DFT results

gaseous WClBr4⁺, singlet, cation of: tetrabromochlorotungsten
functional: ωB97X-D3(BJ)
zero-point energy E<sub>ZP</sub>: 0.146 eV
smallest harmonic wavenumber: 33 cm⁻¹
maximum harmonic vibrational wavenumber: 417 cm⁻¹

gaseous Rh(EtCp)(CO)⁺, doublet, cation of: carbonyl(ethylcyclopentadienyl)rhodium
functional: ωB97X-D3(BJ)
zero-point energy E<sub>ZP</sub>: 4.076 eV

gaseous BH3(NHMe2), name: (dimethylamine)trihydridoboron
functional: ωB97X-D3(BJ)
zero-point energy E<sub>ZP</sub>: 3.475 eV

gaseous GaH2(NHtBu), name: (tert-butylamido)dihydridogallium
functional: ωB97X-D3(BJ)
zero-point energy E<sub>ZP</sub>: 4.162 eV

gaseous Al(AsH3)⁻, triplet, anion of: (arsine)aluminium
functional: ωB97X-D3(BJ)
zero-point energy E<sub>ZP</sub>: 0.597 eV
smallest harmonic wavenumber: 201 cm⁻¹
maximum harmonic vibrational wavenumber: 2085 cm⁻¹

gaseous RuH2Cl⁺, quintet, rearranged, cation of: chlorodihydridoruthenium
functional: ωB97X-D3(BJ)
remark: a ground state's spin is unsure
zero-point energy E<sub>ZP</sub>: 0.389 eV

gaseous FeF2⁻, quartet, anion of: iron difluoride
functional: ωB97X-D3(BJ)
zero-point energy E<sub>ZP</sub>: 0.087 eV

gaseous ZnCl(NH2)⁺, doublet, cation of: amidochlorozinc
functional: ωB97X-D3(BJ)
zero-point energy E<sub>ZP</sub>: 0.686 eV
smallest harmonic wavenumber: 100 cm⁻¹
maximum harmonic vibrational wavenumber: 3531 cm⁻¹

gaseous GaMe2(SiMe3), name: dimethyl(trimethylsilyl)gallium
functional: ωB97X-D3(BJ)
zero-point energy E<sub>ZP</sub>: 4.979 eV

gaseous AlCl(SH)⁺, singlet, cation of: chloro(sulfanyl)aluminium
functional: ωB97X-D3(BJ)
zero-point energy E<sub>ZP</sub>: 0.299 eV

gaseous TiCl3(OSiMe3)⁺, doublet, cation of: trichloro(trimethylsiloxo)titanium
functional: ωB97X-D3(BJ)
zero-point energy E<sub>ZP</sub>: 3.214 eV

gaseous MoF4(NH2)⁻, triplet, anion of: amidotetrafluoromolybdenum
functional: ωB97X-D3(BJ)
zero-point energy E<sub>ZP</sub>: 0.914 eV
smallest harmonic wavenumber: 138 cm⁻¹
maximum harmonic vibrational wavenumber: 3688 cm⁻¹